DFT results

OH/H-terminated Ge(100)-(2×1) (one of each per dimer, all OH on the same side of the dimer row), surface Ge atom (bonded to H and 2 Ge, and to F of the adsorbate; 1.6 Å below the adsorbate-free surface's top heavy atom) beside reacted ClF3 (split into ClF (with no bond to the surface) and 2 × F (on Ge)), areal coverage of 0.78 per square nanometer
functional: r2SCAN+rVV10
remark: other products may be lower
bond length Ge-H: 1.54 Å
shortest bond length Ge-Ge: 2.44 Å
longest bond length Ge-Ge: 2.45 Å
bond length Ge-F (to the adsorbate): 1.74 Å